Formula, Case, Method, Remark, Activation barrier (from the adsorbed state) [eV], "Overall barrier (largest rise from any state to a later one, desorption included) [eV]"
"silanol-terminated alpha-cristobalite SiO2 (101) surface, 4.9 OH nm⁻², all single silanols", "etch step (*O)3Si(OH) + HF(g) + NH3(g) → (*O)3SiF + H2O(g) + NH3(g) (HF replacing OH, with NH3 as the proton's relay), simulation cell with a 1.63 nm² cross-section parallel to the surface", r2SCAN+rVV10, this method missed its lab check on barriers; a higher saddle may lie on the way; other bonds change too; the saddle covers only a later part of the step, 1.11, 1.52